| Crystal | Case | Method | Remark | Vertical emission energy for radiative hole capture at charge state -1 [eV] | Vertical absorption energy for exciting a valence band electron to the defect at charge 0 [eV] |
|---|---|---|---|---|---|
| monoclinic HfO₂ | substitutional P impurity at the Hf site, M_tot = 1 μ_B at q = 0, M_tot = 0 μ_B at q = -1 | DFT-HSE06 | one charge is never the lowest (negative U); the host also self-traps holes; such energies were too low in their lab check | 1.42 | 4.03 |